First-principles data

formula & case & functional & remark & shortest edge of the pseudocubic cell [Å] & middle edge of the pseudocubic cell [Å] & longest edge of the pseudocubic cell [Å] \\
\hline
monoclinic (P21/c) HfO2 with Ba on 3.12% of the cation sites and compensating vacancies on 1.56% of the O sites & clamped to the polar phase's (001) plane at -2% biaxial strain, in its own lowest orientation, one quasi-random Hf31BaO63 cell & r2SCAN+rVV10 & not checked against measurements & 4.919 & 5.148 & 5.337 \\
t-HfO2:Gd (P42/nmc) with 6.25% Gd on the cation sublattice and 1.56% charge-compensating V_O on the O sublattice & clamped to the polar phase's (001) plane at -2% biaxial strain, in its own lowest orientation, one quasi-random Hf30Gd2O63 cell & DFT (LDA) & not checked against measurements & 4.896 & 5.075 & 5.095 \\